DFT results

Task: estimate the DFT (PBEsol) result for a neutral Mg vacancy in MgZrPd [P31m] (27-atom cell, from the pure elements).
Answer: formation energy 0.11 eV

Q: What does LAK give for Y_Hf (6-fold site) in Hf3Si2 [P4/mbm] (1/18 substitution) (remark: doubtful: it includes the strain energy of another functional's geometry)?
A: The substitution energy is 0.73 eV.